{"compound": "AgGa4S7", "space_group": "Pmn21, no. 31", "method": "r²SCAN+rVV10 shifted to the HSE06 gap", "refractive index n along [100] at λ = 589 nm": 0.84, "b-axis refractive index at 589 nm": 2.36, "RI at 589 nm (along c)": 2.32}
{"compound": "Ca2Pd2Al", "space_group": "C2/c, no. 15", "method": "r²SCAN", "EFG Vzz (Ca) [×10²¹ V/m²]": 2.52, "asymmetry parameter of the electric field gradient at Ca": 0.92, "Ca quadrupolar coupling magnitude [MHz]": 2.48, "max. NQR freq. (Ca) [MHz]": 0.483, "EFG Vzz (Al) [×10²¹ V/m²]": -1.69, "asymmetry parameter of the electric field gradient at Al": 0.40}
{"compound": "Sc2ZrSnN", "space_group": "P4/mmm", "method": "r²SCAN", "absorption cross section per particle volume (C_abs/V) for a small sphere immersed in water, 400 to 700 nm [μm²/μm³]": 17, "absorption cross section per particle volume (C_abs/V) for a small sphere immersed in water, 700 to 1350 nm [μm²/μm³]": 6.0}
{"compound": "γ′-gallium monoselenide", "method": "r²SCAN+rVV10", "VB1–VB2 splitting [eV]": 1.30}
{"compound": "Zr2RuPd", "space_group": "P4/mmm, no. 123", "method": "r²SCAN", "compression modulus [GPa]": 168}
{"compound": "Rh2Ge", "space_group": "Fm-3m, no. 225", "method": "r²SCAN", "Drude plasma frequency [eV]": 7.47, "√⟨v_F²⟩ [×10⁵ m/s]": 7.62, "ρ·λ [×10⁻¹⁶ Ω m²]": 6.76}
{"compound": "BaCu6Al12", "space_group": "R-3m, no. 166", "method": "r²SCAN", "ε1 at 633 nm": -11, "imaginary relative permittivity (2nk) at 633 nm": 34}
{"compound": "WPt", "space_group": "Amm2, no. 38", "method": "r²SCAN", "ε1 at 633 nm": 11, "imaginary relative permittivity (2nk) at 633 nm": 34}
{"compound": "Mg4NbRh5", "space_group": "P4/mmm, no. 123", "method": "r²SCAN", "ε2^inter(0.5 eV)": 94, "ε2^inter(0.75 eV)": 54, "ε2^inter(1 eV)": 31, "ε2^inter(1.25 eV)": 28, "ε2^inter(1.5 eV)": 21, "ε2^inter(2 eV)": 16}
{"compound": "magnesium telluride", "space_group": "R3m, no. 160", "method": "r²SCAN+rVV10", "VB1–VB2 splitting [eV]": 0.00}
{"compound": "Cu5Cr2O10", "space_group": "P-1, no. 2", "method": "r²SCAN+U", "compression modulus [GPa]": 69}
{"compound": "BaAu2SnSb", "space_group": "I-4m2", "method": "r²SCAN+rVV10", "ε1 at 633 nm": -6.2, "imaginary relative permittivity (2nk) at 633 nm": 9.8}